Simulation summary

1. Sc2InGaO6 (space group P-3m1), (10-10) surface, 5.8 Å film: HSE06 calculated bandgap energy 2.84 eV
2. Hf2VRh (space group P4/mmm), (110) surface, 6.8 Å film: PBEsol calculated bandgap energy 0.00 eV
3. orthorhombic SnGeSi4 (space group Imm2, No. 44), (010) surface, H-capped slab of thickness 6.1 Å: LDA calculated bandgap energy 1.00 eV
4. ZnO, (100)-oriented film, ca. 11 Å thick, outermost zinc exchanged for copper: PBEsol (remark: doubtful: a missing or small moment may come from starting with too little spin, or none) calculated bandgap energy 0.00 eV
5. orthorhombic Ta3MoWC5 (space group Imm2, No. 44): PBEsol calculated bandgap energy 0.00 eV
6. tetragonal ordered Hf0.25Ti0.75O2 (space group I-42m, No. 121): HSE06 calculated bandgap energy 4.08 eV
7. tetragonal HfO2: PBE calculated bandgap energy 4.68 eV; vs expt.: HfO2 (phase not stated): band gap 5.8 eV (approximate)
8. zinc-blende GaP (space group F-43m, No. 216), (110) surface, 7.7 Å slab: HSE06@PBE calculated bandgap energy 1.87 eV; vs expt.: bulk GaP (zincblende, F-43m): band gap 2.25 eV (indirect)